Simulation summary

When La2PdAu3Zn4 intermetallic [P-4m2] is calculated with DFT-r2SCAN, the mean La Bader volume is 22.7 Å3, the mean Pd Bader volume is 21.3 Å3, the mean Au Bader volume is 26.0 Å3 and the mean Zn Bader volume is 14.8 Å3.
We ran DFT-r2SCAN on Zr6Fe2Ga [Immm] and found that its mean Zr Bader volume is 18.7 Å3, its mean Fe Bader volume is 20.7 Å3 and its mean Ga Bader volume is 25.5 Å3.